Simulation summary

Within r²SCAN, Cs₃CdBr₅ (I4/mcm, no. 140) is found to have an energy of formation of -1.84 eV/atom.

Ta₂Nb₃C₅ (C2/m, no. 12) was studied in TPSS (remark: doubtful: it includes the strain energy of another functional's geometry), where its energy of formation equals -0.70 eV/atom.

Within MS2, cubic fluorite SnO₂ is found to have an energy of formation of -1.68 eV/atom. As measured, SnO2 (rutile, P42/mnm) has a formation enthalpy of -138.8 kcal/mol.

PbAl₂HfO₆ (P4/mmm, no. 123) was studied in MS2 (remark: doubtful: it includes the strain energy of another functional's geometry), where its energy of formation equals -2.51 eV/atom.

Ti2Fe4GeC (R-3m) was studied in PBEsol, where its energy of formation equals -0.07 eV/atom.

Within WC, MgCdAsCl (P3m1, no. 156) (remark: doubtful: it includes the strain energy of another functional's geometry) is found to have an energy of formation of -0.54 eV/atom.

Mn3NiN (Pm-3m) was studied in PBEsol, where its energy of formation equals -0.21 eV/atom.

Within PBE, CrNbO4 (I41md) is found to have an energy of formation of -2.40 eV/atom.

Within r2SCAN+rVV10, WMoIrO9 (P4mm) (remark: doubtful: it includes the strain energy of another functional's geometry) is found to have an energy of formation of -1.58 eV/atom.

Within PBEsol, Ba₂ScNbO₆ (Amm2, no. 38) is found to have an energy of formation of -3.22 eV/atom.

Within PBE, cubic perovskite CsSrF₃ (remark: doubtful: it includes the strain energy of another functional's geometry) is found to have an energy of formation of -3.39 eV/atom.

Within PET-OMat-S+D3(BJ) (machine-learned potential), In₃Ga₄AlTe₈ (P3m1, no. 156) is found to have an energy of formation of -0.29 eV/atom.

Within PET-MAD-S 1.6 (machine-learned potential), Al₂AsP (P6̄m2, no. 187) (remark: doubtful: it includes the strain energy of another functional's geometry) is found to have an energy of formation of -0.07 eV/atom.

Ag₂Sb₂S₃Te₃ (Cm, no. 8) was studied in LAK (remark: doubtful: it includes the strain energy of another functional's geometry), where its energy of formation equals -0.06 eV/atom.

Within r²SCAN, Ta₅NbV₂C₈ (P2/m, no. 10) is found to have an energy of formation of -0.66 eV/atom.

Within PBEsol, BaCu₂As₂ (C2/m, no. 12) (remark: doubtful: it includes the strain energy of another functional's geometry) is found to have an energy of formation of -0.51 eV/atom.